## GeBi4Te7 in P-3m1, Ir substituting for Bi (site 2 of 2), 1 in 12
MS0 results
remark: doubtful: it includes the strain energy of another functional's geometry
ΔE_sub: 0.7 eV